Calculated properties

At the rev-vdW-DF2 level, Fe5Al4Si (P4/mmm, no. 123) shows a magnetization M of 0.22 μB per atom.
At the AM05+U level, BaVO3 (P21/m, no. 11) shows a magnetization M of 0.20 μB per atom.
According to DFT-LDA, B2 CoFe (Pm-3m) has a magnetization M of 2.14 μB per atom. When it is measured, the saturation moment per atom is 2.4 μB (nearly complete atomic order).
At the GGA-PBEsol level, V2Fe2PtNi3 (I4mm, no. 107) (on the lattice of Mn2Fe2PtNi3) shows a magnetization M of 0.74 μB per atom.